[LDA on r2SCAN+rVV10 geometries] thin-film AlN(0001) capacitor (wurtzite phase, SrO-terminated SrNbO₃(001) electrodes, short-circuited), 8 cation planes thick, cubic perovskite SrNbO3 strained to fit the film, abrupt single-domain model (remark: the same calculation in r2SCAN+rVV10 missed its lab check; the electrode is strained by up to 5.7%; an electrode reconstructed; sensitive to spin; includes any change in the interface's bonding): electron barrier with polarization pointing away from the electrode minus that with it pointing toward the electrode = 2.93 eV
[TASK on r2SCAN+rVV10 geometries] ferroelectric orthorhombic (Pca2_1) Hf₀.₅Zr₀.₅O₂(001) sandwiched between short-circuited Si-terminated CoSi₂(001) electrodes, 10 cation planes thick, ordered alloy, fluorite-type CoSi2 strained to fit the film, abrupt single-domain model, polarization counted from cubic fluorite (remark: the same calculation in r2SCAN+rVV10 missed its lab check; the electrode is strained by up to 5.1%; includes any change in the interface's bonding): electron barrier with polarization pointing away from the electrode minus that with it pointing toward the electrode = 0.01 eV
[r2SCAN+rVV10] a shorted capacitor of polar (Pca21) Hf0.5Zr0.5O2 (001) between W(110) electrodes, 8 cation planes thick, ordered alloy, bcc W strained to fit the film, abrupt single-domain model, polarization counted from cubic fluorite, with Al in place of all the outermost cations and 1/2 O removed for each outermost cation at its top interface, at the bottom electrode (remark: this method missed its lab check; includes any change in the interface's bonding): electron barrier with polarization pointing away from the electrode minus that with it pointing toward the electrode = -0.39 eV, thick-film-scaled ΔΦ_B for electrons (P away from electrode − P toward electrode) = -0.41 eV, eff. screening length = -0.033 angstrom
[PBEsol on r2SCAN+rVV10 geometries] a shorted capacitor of wurtzite GaN (0001) between Co(0001) electrodes, 8 cation planes thick, hcp Co strained to fit the film, abrupt single-domain model (remark: the same calculation in r2SCAN+rVV10 missed its lab check; an electrode reconstructed; includes any change in the interface's bonding): electron barrier with polarization pointing away from the electrode minus that with it pointing toward the electrode = -0.44 eV
[spin-polarized r2SCAN+rVV10 on geometries relaxed without spin] tetragonal (P4mm) KNbO₃(001) sandwiched between RuO₂-terminated SrRuO₃(001) electrodes under short-circuit conditions, 17 cation planes thick, ending in KO, cubic perovskite SrRuO3 strained to fit the film, abrupt single-domain model (remark: the same calculation in r2SCAN+rVV10 missed its lab check; sensitive to spin; includes any change in the interface's bonding): electron barrier with polarization pointing away from the electrode minus that with it pointing toward the electrode = 0.83 eV
[PBEsol on r2SCAN+rVV10 geometries] a shorted capacitor of polar (Pca21) ZrO2 (111) between Cu(111) electrodes, 6 cation planes thick, fcc Cu strained to fit the film, abrupt single-domain model, polarization counted from cubic fluorite (remark: the same calculation in r2SCAN+rVV10 missed its lab check; the electrode is strained by up to 5.3%; includes any change in the interface's bonding): electron barrier with polarization pointing away from the electrode minus that with it pointing toward the electrode = 0.14 eV
[LDA on r2SCAN+rVV10 geometries] ferroelectric Pca2_1 ZrO₂(001) film sandwiched between Pd(111) electrodes under short-circuit conditions, 8 cation planes thick, fcc Pd strained to fit the film, abrupt single-domain model, polarization counted from cubic fluorite (remark: the same calculation in r2SCAN+rVV10 missed its lab check; the electrode is strained by up to 5.9%; includes any change in the interface's bonding): electron barrier with polarization pointing away from the electrode minus that with it pointing toward the electrode = -0.31 eV
[RPBE on r2SCAN+rVV10 geometries] short-circuited Co/wz-Al₀.₇₅Sc₀.₂₅N/Co heterostructure with all layers (0001)-oriented, 8 cation planes thick, ordered alloy with zigzag chains of the rarer cation, hcp Co strained to fit the film, abrupt single-domain model (remark: the same calculation in r2SCAN+rVV10 missed its lab check; an electrode reconstructed; includes any change in the interface's bonding): electron barrier with polarization pointing away from the electrode minus that with it pointing toward the electrode = -0.28 eV
[RPBE on r2SCAN+rVV10 geometries] short-circuited capacitor of tetragonal P4mm KNbO₃(001) with Ni-terminated NiAl(001) electrodes, 17 cation planes thick, ending in KO, CsCl-type NiAl strained to fit the film, abrupt single-domain model (remark: the same calculation in r2SCAN+rVV10 missed its lab check; a band edge is near the Fermi level in r2SCAN+rVV10, so carriers may spill into the film; includes any change in the interface's bonding): electron barrier with polarization pointing away from the electrode minus that with it pointing toward the electrode = 0.77 eV
[TASK on r2SCAN+rVV10 geometries] shorted MIM capacitor with a wurtzite Al₀.₆₇Sc₀.₃₃N(0001) dielectric and Al(111) electrodes, 8 cation planes thick, ordered alloy with zigzag chains of the rarer cation, fcc Al strained to fit the film, abrupt single-domain model, with 1/3 F added for each outermost cation at its top interface, at the top electrode (remark: the same calculation in r2SCAN+rVV10 missed its lab check; an electrode reconstructed; includes any change in the interface's bonding): electron barrier with polarization pointing away from the electrode minus that with it pointing toward the electrode = 1.13 eV
[PBEsol on r2SCAN+rVV10 geometries] wurtzite-type Zn₀.₆₇Mg₀.₃₃O(0001) capacitor with N-terminated NbN(111) electrodes at zero bias, 8 cation planes thick, ordered alloy with zigzag chains of the rarer cation, rock-salt NbN strained to fit the film, abrupt single-domain model (remark: the same calculation in r2SCAN+rVV10 missed its lab check; an electrode reconstructed; a band edge is near the Fermi level in r2SCAN+rVV10, so carriers may spill into the film; includes any change in the interface's bonding): electron barrier with polarization pointing away from the electrode minus that with it pointing toward the electrode = -0.17 eV
[LDA on r2SCAN+rVV10 geometries] tetragonal (P4mm) BaTiO₃(001) sandwiched between SrO-terminated SrRuO₃(001) electrodes under short-circuit conditions, 25 cation planes thick, ending in TiO2, cubic perovskite SrRuO3 strained to fit the film, abrupt single-domain model (remark: the same calculation in r2SCAN+rVV10 missed its lab check; a band edge is near the Fermi level in r2SCAN+rVV10, so carriers may spill into the film; includes any change in the interface's bonding): electron barrier with polarization pointing away from the electrode minus that with it pointing toward the electrode = 0.80 eV
[r2SCAN+rVV10] shorted FeCAP made of (001)-oriented Pca21 Hf₀.₅Zr₀.₅O₂ and (111)-oriented, titanium-terminated TiN electrodes, 8 cation planes thick, ordered alloy, at -1% biaxial strain, rock-salt TiN strained to fit the film, abrupt single-domain model, polarization counted from cubic fluorite (remark: this method missed its lab check; includes any change in the interface's bonding): electron barrier with polarization pointing away from the electrode minus that with it pointing toward the electrode = 0.12 eV, thick-film-scaled ΔΦ_B for electrons (P away from electrode − P toward electrode) = 0.12 eV, eff. screening length = 0.009 angstrom
[PBEsol with a finer k-mesh on r2SCAN+rVV10 geometries] ferroelectric Pca2_1 Hf₀.₅Zr₀.₅O₂(001) film sandwiched between Mo(110) electrodes under short-circuit conditions, 8 cation planes thick, ordered alloy, bcc Mo strained to fit the film, abrupt single-domain model, polarization counted from cubic fluorite, with La in place of all the outermost cations and 1/2 O removed for each outermost cation at its top interface, at the top electrode (remark: the same calculation in r2SCAN+rVV10 missed its lab check; includes any change in the interface's bonding): electron barrier with polarization pointing away from the electrode minus that with it pointing toward the electrode = 0.68 eV
[TASK on r2SCAN+rVV10 geometries] shorted FeCAP made of (001)-oriented Pca21 Hf₀.₅Zr₀.₅O₂ and (111)-oriented, titanium-terminated TiC electrodes, 8 cation planes thick, ordered alloy, rock-salt TiC strained to fit the film, abrupt single-domain model, polarization counted from cubic fluorite (remark: the same calculation in r2SCAN+rVV10 missed its lab check; includes any change in the interface's bonding): electron barrier with polarization pointing away from the electrode minus that with it pointing toward the electrode = 0.39 eV
[LDA on r2SCAN+rVV10 geometries] Pca2_1 Hf₀.₅Zr₀.₅O₂(001) ferroelectric capacitor with RuAl(110) top and bottom electrodes in short circuit, 8 cation planes thick, ordered alloy, CsCl-type RuAl strained to fit the film, abrupt single-domain model, polarization counted from cubic fluorite (remark: the same calculation in r2SCAN+rVV10 missed its lab check; includes any change in the interface's bonding): electron barrier with polarization pointing away from the electrode minus that with it pointing toward the electrode = 0.12 eV
[TASK on r2SCAN+rVV10 geometries] shorted MIM capacitor with a wurtzite Al₀.₆₇Sc₀.₃₃N(0001) dielectric and Ir(111) electrodes, 8 cation planes thick, ordered alloy with zigzag chains of the rarer cation, fcc Ir strained to fit the film, abrupt single-domain model (remark: the same calculation in r2SCAN+rVV10 missed its lab check; includes any change in the interface's bonding): electron barrier with polarization pointing away from the electrode minus that with it pointing toward the electrode = -0.46 eV
[TASK on r2SCAN+rVV10 geometries] shorted FeCAP made of (111)-oriented Pca21 ZrO₂ and (0001)-oriented, tungsten-terminated WN electrodes, 6 cation planes thick, NiAs-type WN strained to fit the film, abrupt single-domain model, polarization counted from cubic fluorite (remark: the same calculation in r2SCAN+rVV10 missed its lab check; includes any change in the interface's bonding): electron barrier with polarization pointing away from the electrode minus that with it pointing toward the electrode = -0.66 eV
[TASK on r2SCAN+rVV10 geometries] a shorted capacitor of polar (Pca21) Hf0.5Zr0.5O2 (111) between Ru(0001) electrodes, 6 cation planes thick, ordered alloy, at -1% biaxial strain, hcp Ru strained to fit the film, abrupt single-domain model, polarization counted from cubic fluorite (remark: the same calculation in r2SCAN+rVV10 missed its lab check; includes any change in the interface's bonding): electron barrier with polarization pointing away from the electrode minus that with it pointing toward the electrode = -0.25 eV
[TASK on r2SCAN+rVV10 geometries] tetragonal P4mm PbZr₀.₅Ti₀.₅O₃(001) ferroelectric capacitor with Ag(001) electrodes under short-circuit boundary conditions, 17 cation planes thick, ending in (Zr,Ti)O2, ordered alloy, fcc Ag strained to fit the film, abrupt single-domain model (remark: the same calculation in r2SCAN+rVV10 missed its lab check; sensitive to the k-mesh; a band edge is near the Fermi level in r2SCAN+rVV10, so carriers may spill into the film; includes any change in the interface's bonding): electron barrier with polarization pointing away from the electrode minus that with it pointing toward the electrode = 1.77 eV
[TASK on r2SCAN+rVV10 geometries] a shorted capacitor of polar (Pca21) ZrO2 (111) between N-ended MoN(0001) electrodes, 6 cation planes thick, NiAs-type MoN strained to fit the film, abrupt single-domain model, polarization counted from cubic fluorite (remark: the same calculation in r2SCAN+rVV10 missed its lab check; an electrode reconstructed; includes any change in the interface's bonding): electron barrier with polarization pointing away from the electrode minus that with it pointing toward the electrode = 0.34 eV
[PBEsol on r2SCAN+rVV10 geometries] a shorted capacitor of polar (Pca21) Hf0.5Zr0.5O2 (111) between Cu(111) electrodes, 6 cation planes thick, ordered alloy, fcc Cu strained to fit the film, abrupt single-domain model, polarization counted from cubic fluorite (remark: the same calculation in r2SCAN+rVV10 missed its lab check; the electrode is strained by up to 5.7%; includes any change in the interface's bonding): electron barrier with polarization pointing away from the electrode minus that with it pointing toward the electrode = 0.12 eV
[PBEsol on r2SCAN+rVV10 geometries] tetragonal P4mm BaTiO₃(001) ferroelectric capacitor with Pt(001) electrodes under short-circuit boundary conditions, 17 cation planes thick, ending in BaO, at -2% biaxial strain, fcc Pt strained to fit the film, abrupt single-domain model (remark: the same calculation in r2SCAN+rVV10 missed its lab check; a band edge may be pinned at the Fermi level; includes any change in the interface's bonding): electron barrier with polarization pointing away from the electrode minus that with it pointing toward the electrode = -0.43 eV
[PBEsol on r2SCAN+rVV10 geometries] shorted FeCAP made of (001)-oriented Pca21 ZrO₂ and (111)-oriented, carbon-terminated TaC electrodes, 8 cation planes thick, rock-salt TaC strained to fit the film, abrupt single-domain model, polarization counted from cubic fluorite (remark: the same calculation in r2SCAN+rVV10 missed its lab check; an electrode reconstructed; includes any change in the interface's bonding): electron barrier with polarization pointing away from the electrode minus that with it pointing toward the electrode = -0.03 eV
[RPBE on r2SCAN+rVV10 geometries] shorted FeCAP made of (111)-oriented Pca21 HfO₂ and (0001)-oriented, nitrogen-terminated MoN electrodes, 6 cation planes thick, NiAs-type MoN strained to fit the film, abrupt single-domain model, polarization counted from cubic fluorite (remark: the same calculation in r2SCAN+rVV10 missed its lab check; the electrode is strained by up to 5.9%; an electrode reconstructed; includes any change in the interface's bonding): electron barrier with polarization pointing away from the electrode minus that with it pointing toward the electrode = 0.20 eV
[LDA on r2SCAN+rVV10 geometries] a shorted capacitor of wurtzite GaN (0001) between N-ended WN(0001) electrodes, 8 cation planes thick, NiAs-type WN strained to fit the film, abrupt single-domain model (remark: the same calculation in r2SCAN+rVV10 missed its lab check; an electrode reconstructed; includes any change in the interface's bonding): electron barrier with polarization pointing away from the electrode minus that with it pointing toward the electrode = -0.06 eV
[LDA on r2SCAN+rVV10 geometries] a shorted capacitor of polar (Pca21) Hf0.5Zr0.5O2 (001) between NbN(110) electrodes, 8 cation planes thick, ordered alloy, rock-salt NbN strained to fit the film, abrupt single-domain model, polarization counted from cubic fluorite (remark: the same calculation in r2SCAN+rVV10 missed its lab check; includes any change in the interface's bonding): electron barrier with polarization pointing away from the electrode minus that with it pointing toward the electrode = 1.24 eV
[PBEsol with a finer k-mesh on r2SCAN+rVV10 geometries] shorted capacitor of wurtzite Al0.67Sc0.33N (0001) on Ti-ended TiN(111) and under Ru(0001), 8 cation planes thick, ordered alloy with zigzag chains of the rarer cation, rock-salt TiN and hcp Ru strained to fit the film, abrupt single-domain model, at the bottom electrode (remark: the same calculation in r2SCAN+rVV10 missed its lab check; the bottom electrode is strained by up to 5.6%; includes any change in the interface's bonding): electron barrier with polarization pointing away from the electrode minus that with it pointing toward the electrode = -0.94 eV
[LDA on r2SCAN+rVV10 geometries] tetragonal (P4mm) PbTiO₃(001) sandwiched between RuO₂-terminated SrRuO₃(001) electrodes under short-circuit conditions, 17 cation planes thick, ending in PbO, cubic perovskite SrRuO3 strained to fit the film, abrupt single-domain model (remark: the same calculation in r2SCAN+rVV10 missed its lab check; a band edge is near the Fermi level in r2SCAN+rVV10, so carriers may spill into the film; includes any change in the interface's bonding): electron barrier with polarization pointing away from the electrode minus that with it pointing toward the electrode = 1.16 eV
[r2SCAN+rVV10] wurtzite Al₀.₆₇Sc₀.₃₃N(0001) capacitor with B-terminated ZrB₂(0001) electrodes under short-circuit boundary conditions, 8 cation planes thick, ordered alloy with zigzag chains of the rarer cation, AlB2-type ZrB2 strained to fit the film, abrupt single-domain model (remark: this method missed its lab check; includes any change in the interface's bonding): electron barrier with polarization pointing away from the electrode minus that with it pointing toward the electrode = -1.10 eV, thick-film-scaled ΔΦ_B for electrons (P away from electrode − P toward electrode) = -1.01 eV, eff. screening length = -0.042 angstrom
[PBEsol with a finer k-mesh on r2SCAN+rVV10 geometries] tetragonal P4mm BaTiO₃(001) ferroelectric capacitor with Ir(001) electrodes under short-circuit boundary conditions, 16 cation planes thick, ending in TiO2 below and BaO above, fcc Ir strained to fit the film, abrupt single-domain model, at the top electrode (remark: the same calculation in r2SCAN+rVV10 missed its lab check; carriers spilled into the film in r2SCAN+rVV10, so barriers and fields reflect a pinned band edge, not the interface; includes any change in the interface's bonding): electron barrier with polarization pointing away from the electrode minus that with it pointing toward the electrode = -0.85 eV
[RPBE on r2SCAN+rVV10 geometries] short-circuited Zr/wz-Al₀.₆₇Sc₀.₃₃N/Zr heterostructure with all layers (0001)-oriented, 8 cation planes thick, ordered alloy with zigzag chains of the rarer cation, hcp Zr strained to fit the film, single domain (remark: the same calculation in r2SCAN+rVV10 missed its lab check; an interface reacted; a band edge may be pinned at the Fermi level; includes any change in the interface's bonding): electron barrier with polarization pointing away from the electrode minus that with it pointing toward the electrode = -0.05 eV